DFT results

Crystal  Space group  Theory  Reflectance at 450 nm [%]  Reflectance at 550 nm [%]  Reflectance at 633 nm [%]  Reflectance at 650 nm [%]
ZrIrGa  P-62m  r2SCAN  52  51  46  45